Simulation summary

Crystal & Space group & Method & Magnetic moment [μ_B/atom] \\
\hline
Sc$_2$Ni$_9$Zn & P4/mmm & r²SCAN & 0.22 \\
PuV4N4 & I4/m & r²SCAN & 0.00 \\
Sr3La3Si4 & Amm2 & r²SCAN & 0.00 \\
Mn2ZnC & P63/mmc & r²SCAN & 0.00 \\
SrMo$_3$O$_6$(PO$_4$)$_2$ & P2$_1$/m & r2SCAN+U & 0.00 \\
HfTi$_2$Nb & P4/mmm & r²SCAN & 0.00 \\
ZrCo$_4$Ge$_6$ & I$\bar{4}$2m & r²SCAN & 0.11 \\
Y2FeCu & Amm2 & r²SCAN & 0.00 \\
CrMn$_2$Ni$_9$ & P4/mmm & r²SCAN & 1.21 \\
Cr5FeIr6 & Immm & r²SCAN & 0.00 \\
La$_2$YCo & Pnma & r²SCAN & 0.00 \\
Sc4AuC2S & P-6m2 & r²SCAN & 0.07 \\
YbNb(BO$_3$)$_2$ & R$\bar{3}$ & r²SCAN & 0.10 \\
Np$_3$O$_8$ & Cmmm & r2SCAN+U & 0.00 \\
V$_{11}$Al & Immm & r²SCAN & 0.00 \\
GdAgSi & P$\bar{6}$2m & r²SCAN & 0.00 \\